Calculated properties

Task: estimate the harmonic transition-state theory on RPBE//rev-vdW-DF2 result for the reaction RuCp2* + H* → Ru(Cp)* + CpH* on Al/Ru-terminated RuAl(110) (remark: the path may rise further; a lower path, on which other bonds change too, may exist; only an estimate, as no saddle converged).
Answer: log10 of the forward rate constant in s⁻¹ (200 °C, per site at unit coverages) -4.2, log10 of the forward rate constant in s⁻¹ (300 °C, per site at unit coverages) -1.4, log10 of the forward rate constant in s⁻¹ (400 °C, per site at unit coverages) 0.6 and log10 of the backward rate constant in s⁻¹ (300 °C, per site at unit coverages) -8.8

Q: What does harmonic transition-state theory on RPBE//rev-vdW-DF2 give for the reaction AlHF2* → AlHF* + F* on Al-terminated NiAl(100)?
A: The log10 of the forward rate constant in s⁻¹ (200 °C) is 8.8, the log10 of the forward rate constant in s⁻¹ (300 °C) is 9.6, the log10 of the forward rate constant in s⁻¹ (400 °C) is 10.1, the log10 of the backward rate constant in s⁻¹ (300 °C, per site at unit coverages) is 5.8 and the log10 of the reaction probability per collision from the gas (300 °C) is 0.0.

Q: What does harmonic transition-state theory on RPBE//rev-vdW-DF2 give for the surface reaction SiH₂I_ads → SiHI_ads + H_ads on Ti₅Si₃(0001), Si/Ti termination (remark: the program warned about an electronic state)?
A: The log10 of the forward rate constant in s⁻¹ (200 °C) is 8.1, the log10 of the forward rate constant in s⁻¹ (300 °C) is 9.0, the log10 of the forward rate constant in s⁻¹ (400 °C) is 9.6 and the log10 of the backward rate constant in s⁻¹ (300 °C, per site at unit coverages) is 2.1.

Q: What does harmonic transition-state theory on r2SCAN+rVV10//rev-vdW-DF2 give for CH₃CH* → CH₂CH* + H* on Ir(100) (remark: the same calculation in rev-vdW-DF2 missed its lab check on barriers)?
A: The log10 of the forward rate constant in s⁻¹ (200 °C) is 8.4, the log10 of the forward rate constant in s⁻¹ (300 °C) is 9.2, the log10 of the forward rate constant in s⁻¹ (400 °C) is 9.7 and the log10 of the backward rate constant in s⁻¹ (300 °C, per site at unit coverages) is 2.2.

Q: What does harmonic transition-state theory on RPBE//rev-vdW-DF2 give for Mo(NH3)(CO)5* → Mo(CO)5* + NH3* on the Mo/N-terminated β-Mo2N(001) surface (remark: only an estimate, as no saddle converged; further bonds break past the saddle)?
A: The log10 of the forward rate constant in s⁻¹ (200 °C) is 5.8, the log10 of the forward rate constant in s⁻¹ (300 °C) is 7.2 and the log10 of the forward rate constant in s⁻¹ (400 °C) is 8.1.

Task: estimate the harmonic transition-state theory on r2SCAN+rVV10//rev-vdW-DF2 result for the reaction Hf(cyclo[CCHCHCHCH])(NH)Cl* → Hf(cyclo[CCHCHCHCH])(NH)* + Cl* on Hf/N-terminated HfN(100) (remark: the same calculation in rev-vdW-DF2 missed its lab check on barriers).
Answer: log10 of the forward rate constant in s⁻¹ (200 °C) 3.8, log10 of the forward rate constant in s⁻¹ (300 °C) 5.4, log10 of the forward rate constant in s⁻¹ (400 °C) 6.5 and log10 of the backward rate constant in s⁻¹ (300 °C, per site at unit coverages) 8.7

Q: What does harmonic transition-state theory on rev-vdW-DF2 give for *CH₃OH → *CH₃O + *H on CO*-precovered Ru(0001), 9.8 CO* nm⁻² (in-plane cell area 1.02 nm²) (remark: this method missed its lab check on clean surfaces' barriers; the barrier may be too high, as the path starts above the reactants' lowest state)?
A: The log10 of the forward rate constant in s⁻¹ (200 °C) is 3.5, the log10 of the forward rate constant in s⁻¹ (300 °C) is 5.2, the log10 of the forward rate constant in s⁻¹ (400 °C) is 6.4 and the log10 of the backward rate constant in s⁻¹ (300 °C, per site at unit coverages) is 0.9.

Task: estimate the harmonic transition-state theory on rev-vdW-DF2 result for the reaction CH2CHCHN(CH2)CH2* → CH2NCH2* + CH2CHCH* on Si-terminated NiSi2(111) precovered with 7.8 O per nm² (1.15 nm² cell) (remark: this method missed its lab check on clean surfaces' barriers; the surface itself rearranges; the layer rearranges into a lower form than its reference; an adsorbed state may be short-lived; the layer has a lower arrangement that the search missed; counts from the reactant's rearranged layer; the search may have missed a lower arrangement of the layer; may include a further rebuilding of the surface).
Answer: log10 of the forward rate constant in s⁻¹ (200 °C) -1.9, log10 of the forward rate constant in s⁻¹ (300 °C) 0.8 and log10 of the forward rate constant in s⁻¹ (400 °C) 2.7

Task: estimate the harmonic transition-state theory on rev-vdW-DF2 result for the reaction CoCp(CO)2* + H* → Co(CO)2* + CpH* on Si-terminated CoSi2(111) precovered with 8.1 H per nm² (in-plane cell area 1.49 nm²) (remark: this method missed its lab check on clean surfaces' barriers; the layer has a lower arrangement that the search missed; the saddle has no imaginary mode on a rigid slab; a lower path, on which other bonds change too, may exist; the barrier may be too low, as DFT didn't follow the whole path; a lower path may have been missed; DFT didn't follow the whole path; may be too fast, as any rise to the separated fragments isn't counted).
Answer: log10 of the forward rate constant in s⁻¹ (200 °C, per site at unit coverages) -11.8, log10 of the forward rate constant in s⁻¹ (300 °C, per site at unit coverages) -7.5 and log10 of the forward rate constant in s⁻¹ (400 °C, per site at unit coverages) -4.6

Q: What does harmonic transition-state theory on rev-vdW-DF2 give for the reaction Rh(CH2CHCHCH2)(Cp)* → Rh(CH2CHCHCH2)* + (Cp)* on Rh(211) precovered with 7.3 CO per nm² (in-plane cell area 1.78 nm²) (remark: this method missed its lab check on clean surfaces' barriers; DFT didn't follow the whole path; may be too fast, as any rise to the separated fragments isn't counted)?
A: The log10 of the forward rate constant in s⁻¹ (200 °C) is -5.0, the log10 of the forward rate constant in s⁻¹ (300 °C) is -1.9, the log10 of the forward rate constant in s⁻¹ (400 °C) is 0.4 and the log10 of the reaction probability per collision from the gas (300 °C, if the layer doesn't block it) is 0.0.

Task: estimate the harmonic transition-state theory on RPBE//rev-vdW-DF2 result for the reaction Ni(CH3CH(CH2)CH3)Cl* → NiCl* + CH3CH(CH2)CH3* on Al-terminated Ni2Al3(10-11).
Answer: log10 of the forward rate constant in s⁻¹ (200 °C) 10.8, log10 of the forward rate constant in s⁻¹ (300 °C) 11.1, log10 of the forward rate constant in s⁻¹ (400 °C) 11.4 and log10 of the backward rate constant in s⁻¹ (300 °C, per site at unit coverages) 7.5

Q: What does harmonic transition-state theory on optB88-vdW//rev-vdW-DF2 give for the reaction Cu(P(CH3)3)(Cp)* → Cu(P(CH3)3)* + (Cp)* on Al-terminated θ-CuAl2(001) precovered with 6.6 CH3 per nm² (1.83 nm² cell) (remark: the same calculation in rev-vdW-DF2 missed its lab check on clean surfaces' barriers; the surface itself rearranges; the saddle has no imaginary mode on a rigid slab; the layer rearranges into a higher form than its reference, and a lower one may exist; may be too fast, as any rise to the separated fragments isn't counted)?
A: The log10 of the forward rate constant in s⁻¹ (200 °C) is 4.1, the log10 of the forward rate constant in s⁻¹ (300 °C) is 5.2 and the log10 of the forward rate constant in s⁻¹ (400 °C) is 5.9.